Calculated properties

Task: estimate the r²SCAN result for Cu on Si sites at the (211) twin boundary in C11b WSi2 (one segregated atom for every 0.85 nm² of boundary) (remark: not checked against measurements).
Answer: segregation energy from a substitutional site in bulk WSi2 (negative if bound) (most stable site) -0.43 eV